Simulation summary

crystal, space group, case, method, remark, result
"initially bare monoclinic HfO2(-111), then modified (O replaced by 2 F: 5.3 per nm²)", -, "recoil ejection of HfF from the surface, kick along the outward normal to the group HfF as a whole, which has 3 Hf-O and 4 Hf-F bonds to the surface and whose Hf lies 1.86 Å below the highest atom, 1.31 nm² cell at 0 K", PBEsol on r2SCAN geometries, not checked against measurements, frozen-fragment dissociation energy for loss of neutral HfF 20.13 eV
Σ19 [-111](532) symmetric tilt boundary in face-centred cubic Cu, -, -, DFT-PBEsol, the same calculation in r2SCAN missed its lab check, "grain-boundary energy, γGB 0.984 J m-2"
amorphous InGaZnO_x (In/Ga/Zn molar ratio 1/3/2), -, "O atom (bonded to 1 In, 2 Ga and 1 Zn at 1.89 to 2.28 Å), melt-quench model no. 4, without defects", HSE06 on r2SCAN geometries, such values missed their lab check; a learned potential made the glass, ¹⁷O quadrupolar coupling constant C_Q -3.07 MHz
diamond (carbon), -, "H in an interstitial position, at the energy minimum of the migration path", DFT-PBEsol, the same calculation in r2SCAN missed its lab check, "relaxation volume (charge state +1, electron reservoir at the VBM) 3.5 Å³; relaxation volume of the defect with charge +1, electron chemical potential at the CBM 4.3 Å³"
the C40 TaSi2(0001) / 4 atomic planes of hcp Ru(0001) / C40 TaSi2(0001) junction, -, "listed from the bottom up, matched at 1:3:1 surface cells, strained by up to 1.3%, close-packed rows parallel", DFT-PBEsol, the same calculation in r2SCAN missed its lab check; an idealized interface; a lower structure may exist, work of adhesion of the interface between Ru and the upper TaSi2 5.44 J m-2
the Ni adatom on Si-terminated MnP-type NiSi(101), -, top atoms shifted to the lowest form found in the cut's own cell, DFT-r2SCAN, this method missed its lab check on pure metals' adatoms; may depend on the cell's size; this form of the face wouldn't be stable in equilibrium, "migration energy barrier in the [010] direction 0.63 eV; E_f + Em, diffusion ∥ [010], stoichiometric, 300 °C 0.80 eV; saddle-point energy for migration along [010] relative to the path's lowest metastable state 0.43 eV; Em (⊥ [010]) 1.30 eV; diffusion activation energy Q = E_f + Em across [010], stoichiometric crystal at 300 °C 1.47 eV"
dimer-reconstructed Si(100)-(2×1) surface with each dimer atom capped by one H, -, "etch step H2O2(g) → H2O (near the surface, with no covalent bond to it) + O (on a further Si and a further Si), with the surface's Si-Si parted (the first reaction of H2O2 near the Si-Ge back bond of (*Ge)2(*SiH)SiH; Ge in place of two of the site's Si neighbours), simulation cell with a 1.18 nm² cross-section parallel to the surface", r2SCAN+rVV10, this method missed its lab check on barriers; another bond may react more easily, "forward activation barrier starting from the adsorbed reactant 0.73 eV; ETS relative to the separated reactants 0.44 eV; reverse barrier 5.38 eV; maximum energy climb along the reaction path, from any state to a later one 0.73 eV"
wurtzite GaN with Ca on 8.33% of the cation sites and Ti on 8.33% of the cation sites, -, "stress-free, one quasi-random Ga40Ca4Ti4N48 cell, lowest unconstrained path found for polarization reversal in 48 formula units", r2SCAN+rVV10, not checked against measurements, polarization reversal barrier 92.1 meV per formula unit
perovskite-structured CaTiO3, -, "film with 0% equibiaxial strain in the (110) plane, P-1 symmetry, axes apc ≤ bpc, monodomain, cell fully clamped, 0 K", DFT-PBEsol, the same calculation in r2SCAN+rVV10 missed its lab check; a very soft mode makes the permittivity uncertain normal to the film; functionals disagree over twofold along one direction; r2SCAN+rVV10 overestimates undoped CaTiO3's permittivity, directionally averaged static relative permittivity εr 1300; total (electronic + ionic) out-of-plane dielectric constant 1230; εs along a 570; static permittivity εb 2180; static k value in the c direction 1170
rearranged clean β-Si3N4(0001) following N → 3 F substitution at 5.3 sites/nm², -, "reaction N(surface) + 3 HF(g) → 3 F(surface) + NH3(g), simulation cell with a 1.50 nm² cross-section parallel to the surface", RPBE//r2SCAN+rVV10, "not checked against measurements; a rebuilt layer, which a real surface needn't reach; its edge-sharing tetrahedra may be unusually reactive", "cumulative average reaction energy up to this coverage, starting from zero -4.70 eV; mean reaction energy between 4.0 nm⁻² and this coverage -2.59 eV"
third transition state in the aqueous cleavage of the Si-O bond of SiF2-O in the ring SiF2O(SiH2O) (a cluster model of strained SiO2) by HF, -, "3 further explicit waters, etchant at 1 mol/L, associative path; at this point: Si-O breaks", B3LYP-D4/C-PCM, -, Si-O bond distance (bond to the leaving group) 2.198 Å; imaginary-mode frequency νi (magnitude) 123 cm⁻¹
a shorted capacitor of tetragonal (P4mm) BaTiO3 (001) between SrO-ended SrIrO3(001) electrodes, -, "17 cation planes thick, ending in TiO2, cubic perovskite SrIrO3 strained to fit the film, abrupt single-domain model", LDA on r2SCAN+rVV10 geometries, not checked against measurements; a band edge may be pinned at the Fermi level, electric field across the film thickness (negative when opposing the polarisation) -1.8 MV/cm
amorphous InGaZnO_x (In/Ga/Zn molar ratio 4/2/3), -, "O atom (bonded to 1 In and 3 Zn; 3.99 Å from the defect) at interstitial H (charge +1; as a hydroxyl; nearest metals Ga at 2.3 Å, Zn at 2.4 Å, Ga at 2.8 Å, In at 3.1 Å and Zn at 3.2 Å)", DFT-r2SCAN, such values missed their lab check; a learned potential made the glass, ¹⁷O quadrupolar coupling constant C_Q -1.25 MHz; EFG asymmetry parameter η 0.55
one Sb atom on free-standing pristine monolayer InSe, -, -, r2SCAN+rVV10, this method missed its lab check, "E_ads at the most favorable site, referenced to the isolated atom, positive for binding 0.23 eV; energy at the top of the pass-through barrier, relative to the atom far from the sheet 0.96 eV; ΔE at the most stable site vs. bulk Sb 2.56 eV; energy change on moving one Sb atom from the bulk to the transition state for crossing the sheet 3.75 eV"
gas-phase reaction AlH2(EtCp) → AlH + EtCpH, -, EtCpH: 1-ethylcyclopentadiene, RPBE//PBE0-D3(BJ), "the same calculation in ωB97M-V missed its lab check on main-group barriers; a bond opens before this saddle, over an unknown barrier", "ΔH‡(298 K), single step 174.5 kJ mol⁻¹"
reaction AlH3(N(CH3)3)* → AlH3* + N(CH3)3* on Ir(111) precovered with 11.6 F per nm², -, 1.03 nm² of surface per periodic cell, optB88-vdW//rev-vdW-DF2, "the same calculation in rev-vdW-DF2 missed its lab check on clean surfaces' barriers; it may split as it lands; only an estimate, as no saddle converged", reaction barrier measured from the adsorbed reactant 2.96 eV
bare a-InGaZnO4 surface, -, "surface Zn atom (bonded to 3 O, and to S of the adsorbate; 1.5 Å below the adsorbate-free surface's top heavy atom; one of 2 alike) beside reacted H2S (split into SH (on Zn) and H (on O)), adsorption density 0.86 nm⁻²", r2SCAN+rVV10, "one small patch, and a learned potential made the glass; other products may be lower", minimum Zn–O bond length 1.90 Å; longest Zn–O bond 2.06 Å; bond length between surface Zn and adsorbate S 2.33 Å
InGaZnO4 (R3m) with F on 6.25% of the O sites (3.1×10²¹ cm⁻³), -, "crystal with Ga and Zn in separate layers, periodic array of neutral dopants, site beside 1 Ga and 3 Zn, at the undoped r2SCAN lattice, site symmetry 3m, no spin-orbit coupling", TASK on r2SCAN geometries, "not checked against measurements; another form is close in energy, and other methods may prefer it", "ratio of doped to pristine band group velocity at the Fermi level, with supercell folding corrected for 1.01; spectral weight of the unfolded band at the Fermi surface 97 %; F band character at EF 1.2 %; projected weight of the undoped band on the atom to be replaced, at the Fermi surface 2.4 %"
bare Ru(0001), -, "surface Ru atom (bonded to 9 Ru, and to Ru of the adsorbate; level with the adsorbate-free surface's top heavy atom) beside the adsorbed product of the step RuO4 → RuO3* + O*, coverage 0.99 per nm²", r2SCAN on r2SCAN+rVV10 geometries, the product may have lower forms, "Bader effective charge of ruthenium in the ground state -0.02 e; final-state partial charge on Ru from Bader analysis, including the charge of the core hole -0.31 e"
CH3CH2OH* → CH3CHOH* + H* on Mo(110) precovered with 10.7 F/nm², -, 1.12 nm² of surface per periodic cell, harmonic transition-state theory on rev-vdW-DF2, "this method missed its lab check on clean surfaces' barriers; the layer rearranges into a higher form than its reference, and a lower one may exist; the layer has a lower arrangement that the search missed; the barrier may be too high, as the path starts above the reactants' lowest state", log10 of the reverse reaction rate per site in s⁻¹ at unit coverages and 300 °C 4.6
the gas-phase dissociative ionization e⁻ + IrCp(CO)(SMe2) → IrCp(CO)⁺ + Me2S + 2 e⁻, -, -, r2SCAN-D4//ωB97X-D3(BJ), not checked against measurements, thermodynamic threshold (T = 0 K) 9.23 eV
aqueous cleavage of the Si-O bond of Si(CH3)3-OSiH3 (a cluster model of a low-k organosilicate) by H2O2 (keeping its O-O bond), -, "with 3 extra explicit water molecules and 1 M etchant, via an associative route", B3LYP-D4/C-PCM, this method missed its lab check, G(top) − G(bottom) at 25 °C for the two points that set the ωB97M-V barrier 145.4 kJ mol⁻¹
zinc-blende GaAs, F-43m, "S on As's site, charge +1, atom: As with 4 Ga at 2.44 to 2.47 Å, 4.0 Å from the defect", PBEsol ΔSCF on r2SCAN geometries, such values missed their lab check; one k-point can split like atoms by about 0.3 eV, ΔBE(As 3d) vs. defect-free bulk 0.26 eV
hydrogen-passivated Ge(100)-2×1 surface with one hydrogen atom on each dimer atom, -, "etch step (*Ge)2(*GeH)GeF + HF(g) → (*Ge)2GeF2 + *GeH2 (HF breaking the Ge-Ge dimer bond), computational cell spanning 1.28 nm² in the surface plane", transition-state theory on HSE06-D3(BJ)//r2SCAN+rVV10 with a ωB97M-V cluster correction, r2SCAN+rVV10 missed its lab check on barriers, log10 of the reaction rate per free site in s⁻¹ from the gas phase at 1 Torr and 25 °C -15.3; log10 of the reaction rate per free site in s⁻¹ from the gas phase at 1 Torr and 250 °C -7.3; log10 of the reaction rate per free site in s⁻¹ from the gas phase at 1 Torr and 600 °C -2.9; log₁₀ of the surface reaction rate constant k (s⁻¹) from the adsorbed state at 25 °C -12.5; log₁₀ of the surface reaction rate constant k (s⁻¹) from the adsorbed state at 250 °C -1.7; log₁₀ of the surface reaction rate constant k (s⁻¹) from the adsorbed state at 600 °C 4.1
free pair of neutral rubidium and iridium atoms, -, in the lowest electronic state located, scalar-relativistic r2SCAN, -, HOMO eigenvalue at an interatomic distance of 0.35 Å -3.38 eV; HOMO eigenvalue at an interatomic distance of 0.4 Å -4.00 eV; HOMO eigenvalue at an interatomic distance of 0.45 Å -3.84 eV; HOMO eigenvalue at an interatomic distance of 0.5 Å -3.93 eV; HOMO eigenvalue at an interatomic distance of 0.6 Å -3.43 eV; HOMO eigenvalue at an interatomic distance of 0.7 Å -3.47 eV
tetragonal dimolybdenum boride, I4/mcm, r2SCAN-relaxed structure, DFT-PBEsol, the lattice has imaginary phonons at 295 K in one or more functionals, average Fermi velocity 5.07 ×10⁵ m/s
corundum (aluminum(III) oxide), -, Na in an interstitial position, DFT-r2SCAN, a lower state may be missing, number of unpaired electrons in the +1 charge state 0.0; number of unpaired electrons in the 0 charge state 1
"anion dissociation (SFBr⁻ → SBr⁻ + F, gas phase)", -, -, ωB97M-V//ωB97X-D3(BJ), not checked against measurements, 0 K dissociation energy 2.85 eV
amorphous MoO3 with 4.1 × 10¹⁴ OH/cm² (model of Mo native oxide), -, "tricarbonyl(2,3-dimethylbutadiene)ruthenium adsorbed, cell footprint 1.46 nm², gas pressure set to 10 Pa", transition-state theory on rev-vdW-DF2//r2SCAN+rVV10, not checked against measurements; an electron probably moves on adsorption; one patch of a glass that a learned potential made, "log10 θeq of the intact molecule at 250 °C, neglecting reactions -7.9"
gas-phase reaction HfBr4 + H2S → HfBr3(SH) + HBr, -, -, CCSD(T)//PBE0-D3(BJ), not checked against measurements; the barrier from the reactants' complex may be much higher, "enthalpy of activation, ΔH‡, at T = 298 K for a single step, with separated reactants as the zero of enthalpy 72.4 kJ mol⁻¹"
AlBrCl3* ⟶ AlBrCl2* + Cl* at the Al-terminated (110) facet of γ-phase TiAl, -, -, rev-vdW-DF2, DFT didn't follow the whole path, d(Al–Cl) at the transition state for the bond being cleaved 2.36 Å; modulus of the imaginary harmonic frequency of the transition structure on a rigid slab 87 cm⁻¹; Bader charge on the adsorbate in the transition state (net) -1.16 e; ZPE difference between transition state and initial state 0.00 eV
"hydroxylated ZrO2(-111) in the monoclinic phase, with 4.5 bridging OH/nm²", -, "reaction O-H* + Hf(NMe2)4 → O-Hf(NMe2)3* + HNMe2 (Hf(NMe2)4 = tetrakis(dimethylamido)hafnium) at a full inhibitor layer of acetylacetone (enol) (bound by Hacac + OH* → C5H7O2* + H2O; 3.0 per nm²), cell footprint 1.33 nm²", rev-vdW-DF2//r2SCAN+rVV10, not checked against measurements; the separated products may be too high, ΔEr for non-interacting reactants going to non-interacting products 1.25 eV